First-principles data

formula, symmetry, system, method, remark, result
Si at the coincidence interface of Ir(111) with O-terminated α-quartz SiO2(0001), -, "one solute atom per 0.83 nm², matched at 13:4 surface cells, rotated by 13.9°, SiO2 strained by -0.4% and -0.4%", r2SCAN, "not checked against measurements; an idealized interface, with no sites tried inside the SiO2; the partner has distorted; a lower, rearranged form isn't counted", "segregation energy at the most stable site, relative to a substitutional site in bulk Ir (negative = favorable segregation) -3.22 eV"
gas-phase dissociative ionization e⁻ + SeCl(OMe) → Se(OMe)⁺ + Cl + 2 e⁻, -, -, PBE0-D3(BJ)//ωB97X-D3(BJ), not checked against measurements, 0 K thermochemical threshold energy 11.38 eV
α-quartz SiO2, P3221, "Y on Si's site, charge 0, spin 1/2, about C1 symmetry, nucleus: Y with 6 O at 2.02 to 2.88 Å, part of the defect, 2.59 Å from the atom with the most spin", DD-PBE0 on HSE06 geometries, the isotropic part lacks core polarization, isotropic hyperfine constant a of yttrium-89 3.13 MHz; ⁸⁹Y uniaxial hyperfine constant (A∥ − a_iso)/2 -0.02 MHz
the aqueous cleavage of the Si-O bond of Si(OSi(OH)3)F2-OSi(OH)3 (a cluster model of SiO2) by HF, -, "3 further explicit waters, etchant at 1 mol/L, associative path", ωB97M-V/SMD//B3LYP-D4, this method missed its lab check, Gibbs free energy of association of the separated reactants into the reactant complex at 25 °C 14.5 kJ/mol; Gibbs free energy of the first transition state (Si-F bond formation and H transfer) relative to the separated reactants at 25 °C 36.1 kJ/mol; Gibbs free energy of the first intermediate (adduct) relative to the separated reactants at 25 °C 9.7 kJ/mol; Gibbs energy ΔG of the 2nd intermediate (addition complex) relative to the infinitely separated reactants at 25 °C 23.7 kJ/mol; Gibbs energy ΔG of the Si–O bond-breaking transition state TS3 at 25 °C referenced to infinitely separated reactants 28.5 kJ/mol; free energy of the product complex with respect to the isolated reactants at 25 °C 22.5 kJ/mol
clean tungsten (110) surface, -, "dicarbonyl(methylcyclopentadienyl)(nitrosyl)molybdenum adsorbed on a full inhibitor layer of acetic acid (bound by AcOH → C2H3O2* + ½ H2; 7.4 per nm²), less one molecule per cell,, surface cell area 1.48 nm²", rev-vdW-DF2//r2SCAN+rVV10, not checked against measurements, E_ads of the molecule (negative = bound) -0.42 eV
In-Ga-O in the amorphous phase (In:Ga at. ratio 3:1), -, "O atom (of a hydroxyl; neighbours Ga at 1.86 Å (which has 4 O), In at 2.19 Å (6 O); H at 0.992 Å; 0.99 Å from the defect) at an O vacancy holding two H (charge +2; as one H on metal and a hydroxyl; the missing O was bonded to 1 In and 2 Ga; nearest metals Ga at 1.7 Å, Ga at 2.2 Å, In at 2.4 Å, In at 3.2 Å and Ga at 3.4 Å)", LAK on r2SCAN geometries, "such values missed their lab check; a learned potential made the glass; includes a lasting rearrangement of the glass; the sign means little, as η is near 1", ¹⁷O QCC (C_Q) 5.12 MHz; EFG tensor asymmetry 0.91
Si-terminated NiSi2(111) slab carrying adsorbed Ni(CH3N(CH3)CH2C(CH3)O), -, -, rev-vdW-DF2, -, internal C-O bond length of the adsorbate 1.49 angstrom; length of the longest C-N bond within the adsorbed species 1.51 angstrom
GeSi₃, "P-4m2, no. 115", "substitutional Er impurity at the Ge site, an ordered alloy", r2SCAN, "may be far off, from a poor partition", QTAIM charge of the Er atom with the defect in the -1 charge state 1.59 e
Σ83 (119)[1-10] symmetric tilt grain boundary in fcc Cu, -, -, r2SCAN + Landauer transport, this method missed its lab check; may depend on the cell's size, specific resistance 0.109 fΩ m²; electron reflection coefficient R (mean) 10.9 %; Landauer conductance per unit area 0.9983 ×10¹⁵ S/m²
gas-phase reaction Cu(nacnac)(N2) → Cu(nacnac) + N2, -, "nacnac: N,N'-dimethyl-2,4-pentanediiminato", a collision-limit estimate on ωB97M(2)//PBE0-D3(BJ), not checked against measurements, log10 of an upper bound on the high-pressure rate constant in s⁻¹ at 200 °C 9.9; log10 of an upper bound on the high-pressure rate constant in s⁻¹ at 300 °C 11.1; log10 of an upper bound on the high-pressure rate constant in s⁻¹ at 400 °C 12.0
gas-phase reaction Al(N(CH3)2)2(CH3O) → AlH(N(CH3)2)2 + HCHO, -, -, rev-vdW-DF2//PBE0-D3(BJ), not checked against measurements, molar enthalpy of reaction at 298 K 194.4 kJ/mol
"single Rh atom on free-standing monolayer 1H-WS2 with a V_WS3 vacancy complex (one W and three neighbouring S, cut from the upper face)", -, adsorbed state for incidence from below, r2SCAN+rVV10, this method missed its lab check, height above the mid-plane of the sheet -0.19 angstrom
cubic InAg2La, "Fm-3m, cubic", r²SCAN geometry, r2SCAN + SOC + Boltzmann transport with a constant relaxation time, the same calculation in r2SCAN missed its lab check on Hall coefficients for a constant mean free path; the lattice has imaginary phonons at 295 K in one or more functionals, low-field ordinary Hall constant at 295 K (positive if hole-like) -0.031 ×10⁻¹⁰ m³/C
the gas-phase dissociative ionization e⁻ + SiHMe(OEt)2 → SiHMe(OEt) + OEt⁺ (rearranged) + 2 e⁻, -, -, B2GP-PLYP-D3(BJ)//ωB97X-D3(BJ), not checked against measurements, 0 K thermochemical threshold energy 11.37 eV
gas-phase reaction AlF3 + H2S → AlF2(SH) + HF, -, -, PBE0-D3(BJ), not checked against measurements; the saddle lies below the separated products; the barrier from the reactants' complex may be much higher, "apparent enthalpy barrier of the single step at 298 K, relative to infinitely separated reactants -13.9 kJ/mol; ΔS‡ (298 K, 1 bar), one step, relative to separated reactants -139 J/(mol K)"
one Ir atom adsorbed on Si(111) with each topmost Si atom capped by a single F, -, -, transition-state theory on PBEsol with r2SCAN+rVV10's prefactor, "the same calculation in r2SCAN+rVV10 missed its lab check on barriers; it lies within the top layers, so is no ordinary adatom; an idealized termination", hop frequency per pathway in the easiest direction at 25 °C 3.9e-26 s⁻¹; hop frequency per pathway in the easiest direction at 100 °C 1.5e-18 s⁻¹; hop frequency per pathway in the easiest direction at 250 °C 6.2e-10 s⁻¹; hop frequency per pathway in the easiest direction at 400 °C 3.8e-05 s⁻¹